{"formula": "Mo₃WS₅Se₃", "sg": "Pm", "case": "+3% uniaxial deformation along [010], cell otherwise fixed", "xc": "PBE+D3(BJ)", "energy relative to the unstrained structure [meV per atom]": 10.21, "σ_uniaxial (tensile > 0) [GPa]": 5.746}
{"formula": "Cd₃SeTe₂", "sg": "Imm2", "case": "+3.6% [010]/[100] shear strain", "xc": "bond-order (force field)", "energy relative to the unstrained structure [meV per atom]": 1.776, "shear stress [GPa]": 0.496}
{"formula": "In₄PAs₃", "sg": "Cmm2", "case": "biaxial ε∥ = +3.6%, (100) plane", "xc": "GFN1-xTB (tight binding)", "energy relative to the unstrained structure [meV per atom]": 18.50, "average in-plane normal stress (+ tensile, − compressive) [GPa]": 3.033}
{"formula": "ZrHf₃Se₅Te₃", "sg": "Pm", "case": "biaxial ε∥ = -4.5%, (001) plane", "xc": "r2SCAN+rVV10", "energy relative to the unstrained structure [meV per atom]": 41.88, "average in-plane normal stress (+ tensile, − compressive) [GPa]": -5.888}
{"formula": "AuCl (gold chloride)", "case": "two-dimensional structure, +1% in-plane biaxial strain", "xc": "PBE+D3", "energy relative to the unstrained structure [meV per atom]": 0.132, "mean in-plane stress (σxx + σyy)/2 (negative in compression) [N/m]": 0.165}
{"formula": "SiGe", "sg": "R3m", "case": "-3% biaxial strain in the (11-20) plane, other dimensions held", "xc": "PBEsol", "energy relative to the unstrained structure [meV per atom]": 26.43, "average in-plane normal stress (+ tensile, − compressive) [GPa]": -6.884}
{"formula": "CoNiSi₄ (cobalt nickel silicide)", "sg": "R3̄m", "case": "uniaxial [0001] strain of +3%", "xc": "PET-OMat-S (machine-learned potential)", "energy relative to the unstrained structure [meV per atom]": 5.219, "σ_uniaxial (tensile > 0) [GPa]": 4.059}
{"formula": "TiGeSi", "sg": "C2/c", "case": "uniaxial [001] strain of +2%", "xc": "MACE-MPA-0 (machine-learned potential)", "energy relative to the unstrained structure [meV per atom]": 4.977, "σ_uniaxial (tensile > 0) [GPa]": 5.235}
{"formula": "intermetallic Ni₃Al₄", "sg": "C2/m", "case": "biaxial ε∥ = -1.2%, (100) plane", "xc": "PET-OMAD-S (machine-learned potential)", "energy relative to the unstrained structure [meV per atom]": 2.114, "average in-plane normal stress (+ tensile, − compressive) [GPa]": -1.963}
{"formula": "Sn₃Ge₂SiN₈", "sg": "C2/m", "case": "uniaxial [001] strain of -1%", "xc": "PBEsol", "energy relative to the unstrained structure [meV per atom]": 1.209, "σ_uniaxial (tensile > 0) [GPa]": -3.338}
{"formula": "ScInN2", "sg": "R-3m", "case": "+3% biaxial strain in the (11-20) plane", "xc": "PET-OMat-S (machine-learned potential)", "energy relative to the unstrained structure [meV per atom]": 24.23, "average in-plane normal stress (+ tensile, − compressive) [GPa]": 10.22}
{"formula": "CoPtNi2Si4", "sg": "Pm", "case": "+1% biaxial strain in the (010) plane", "xc": "GFN1-xTB (tight binding)", "remark": "doubtful: it relaxed to a cell whose proportions differ from the given one's by over 8%", "energy relative to the unstrained structure [meV per atom]": 1.239, "average in-plane normal stress (+ tensile, − compressive) [GPa]": 1.302}
{"formula": "W2Mo2Se7Te", "sg": "Cm", "case": "+0.75% biaxial strain in the (100) plane", "xc": "rVV10", "energy relative to the unstrained structure [meV per atom]": 1.394, "average in-plane normal stress (+ tensile, − compressive) [GPa]": 1.353}
{"formula": "MgZnO₂ (magnesium zinc oxide)", "sg": "P3m1", "case": "biaxial ε∥ = +3%, (0001) plane", "xc": "PET-OMAD-S (machine-learned potential)", "energy relative to the unstrained structure [meV per atom]": 10.72, "average in-plane normal stress (+ tensile, − compressive) [GPa]": 4.195}
{"formula": "Mn₂Sb (manganese antimonide)", "sg": "P4/nmm", "case": "+4.5% [001]/[110] shear strain", "xc": "SevenNet-l3i5 (machine-learned potential)", "remark": "not the ground state", "energy relative to the unstrained structure [meV per atom]": 3.988, "shear stress [GPa]": 1.618}
{"formula": "InGaP₂ (indium gallium phosphide)", "sg": "P3m1", "case": "+1.8% [11̄00]/[112̄0] shear strain", "xc": "PBE", "energy relative to the unstrained structure [meV per atom]": 0.948, "shear stress [GPa]": 0.674}
{"formula": "WPO₅", "sg": "Pnma", "case": "biaxial ε∥ = -0.5%, (001) plane", "xc": "PBEsol", "energy relative to the unstrained structure [meV per atom]": 0.559, "average in-plane normal stress (+ tensile, − compressive) [GPa]": -1.040}
{"formula": "CuMnSb (copper manganese antimonide)", "sg": "I4̄m2", "case": "uniaxial [001] strain of -2%", "xc": "PET-OMat-S (machine-learned potential)", "energy relative to the unstrained structure [meV per atom]": 1.144, "σ_uniaxial (tensile > 0) [GPa]": -0.957}
{"formula": "Ti₃SiO₈", "sg": "C2/m", "case": "biaxial ε∥ = +1%, (001) plane", "xc": "PET-OMat-S+D3(BJ) (machine-learned potential)", "energy relative to the unstrained structure [meV per atom]": 2.048, "average in-plane normal stress (+ tensile, − compressive) [GPa]": 3.335}
{"formula": "AlBN₂", "sg": "P3m1", "case": "biaxial ε∥ = -3%, (0001) plane", "xc": "PET-OMat-S (machine-learned potential)", "energy relative to the unstrained structure [meV per atom]": 30.04, "average in-plane normal stress (+ tensile, − compressive) [GPa]": -20.52}
{"formula": "SnSi₃O₈", "sg": "C2", "case": "biaxial ε∥ = -2%, (001) plane", "xc": "PBE", "energy relative to the unstrained structure [meV per atom]": 2.118, "average in-plane normal stress (+ tensile, − compressive) [GPa]": -0.773}
{"formula": "AsI₃", "sg": "R3̄", "case": "uniaxial [11̄00] strain of -1.6%", "xc": "r2SCAN+D3(BJ)", "energy relative to the unstrained structure [meV per atom]": 0.798, "σ_uniaxial (tensile > 0) [GPa]": -0.407}
{"formula": "intermetallic Ti₂CuAl₃", "sg": "Cm", "case": "biaxial ε∥ = +0.75%, (010) plane", "xc": "MACE-MPA-0 (machine-learned potential)", "energy relative to the unstrained structure [meV per atom]": 0.757, "average in-plane normal stress (+ tensile, − compressive) [GPa]": 1.044}
{"formula": "ZnTe", "sg": "F-43m", "case": "-1% biaxial strain in the (001) plane", "xc": "PBE", "energy relative to the unstrained structure [meV per atom]": 1.259, "average in-plane normal stress (+ tensile, − compressive) [GPa]": -0.621}